α-arsenic telluride (C2/m), W dopant on an As site, 4i Wyckoff site, 6 Te neighbours, mean distance 2.87 Å by DD-RSH-CAM (remark: this charge state isn't settled) → distance from the W atom to its nearest neighbour, Te (charge +3) 2.53 Å, displacement of the W atom from the lattice site (charge +3) 0.01 Å, distance from the W atom to its nearest neighbour, Te (charge +1) 2.74 Å, displacement of the W atom from the lattice site (charge +1) 0.16 Å, distance from the W atom to its nearest neighbour, As (charge -1) 2.61 Å, displacement of the W atom from the lattice site (charge -1) 0.59 Å
trigonal tellurium (P3121), interstitial W atom by r2SCAN+rVV10 → distance from the W atom to its nearest neighbour, Te (charge +3) 2.59 Å, distance from the W atom to its nearest neighbour, Te (charge +1) 2.62 Å, distance from the W atom to its nearest neighbour, Te (charge -1) 2.56 Å